DFT results

[BLYP] namansilite (MnNaO6Si2): magnetization M = 0.4 Bohr magnetons per atom
[DFT (PBEsol)] (100)-oriented GeLa4Sb surface [P2_1/m, No. 11], 12.2 Å thick layer: surface energy σ = 1.1 J/m^2
[r2SCAN+rVV10] GeScSe3 [Cmc2_1, No. 36]: average DOS within approximately ±0.2 eV of the Fermi level = 0.233 states/eV per atom
[mBEEF] (010)-oriented NiTi surface [Pnma, No. 62], 4.1 Å thick layer (remark: doubtful: it includes the strain energy of another functional's geometry): surface energy σ = 2.2 J/m^2
[TM] 2H-tungsten telluride, tin substitutional on tellurium (Sn_Te), 1-in-16 replacement (remark: doubtful): total magnetization of the cell = 0.203 μ_B, maximum spin magnetic moment on a single atom = 0.025 μ_B
[PBEsol+D3(BJ)] (11-20)-oriented Al4AsP2Sb surface [P3m1, No. 156], 6.0 Å thick layer: calculated band-gap energy = 0.7 eV
[HSE06+D3(BJ)] Bi5SbS3Te6 [Cm], sheet, 2 layers: conduction-band effective mass = 0.15 m_e
[r2SCAN meta-GGA] GaAlN2 [P4/nmm], neutral Al-on-Ga antisite, 32-atom cell, from the pure elements: ΔEf = -2.5 eV
[r2SCAN+rVV10] 2H-CuO2Sc [P6_3/mmc, No. 194], niobium substitutional on scandium (Nb_Sc), 1-in-8 replacement: total magnetization of the cell = 2 μ_B, maximum spin magnetic moment on a single atom = 1.067 μ_B
[HSE06 hybrid DFT] Al5InN3P3 [P3m1, No. 156], antimony substitutional on phosphorus (Sb_P) (next to 3 Al and 1 In), 1-in-12 replacement: average DOS within approximately ±0.4 eV of the Fermi level = 0.054 states/eV per atom
[HSE03] (100)-oriented CoCu2Ni3 surface [Pmn2_1, No. 31], 6.2 Å thick layer (remark: doubtful: it includes the strain energy of another functional's geometry): surface energy σ = 1.7 J/m^2
[r2SCAN meta-GGA] tetragonal zircon bismuth orthovanadate, silver substitutional on vanadium (Ag_V), 1-in-6 replacement (remark: doubtful: the moment doesn't fit the electron count, so bands are partly filled on this k-mesh): total magnetization of the cell = 1.114 μ_B, maximum spin magnetic moment on a single atom = 0.324 μ_B